First-principles data

LaPt2Al2B (P4/mmm) was studied in LDA, where its calculated band gap equals 0.00 eV.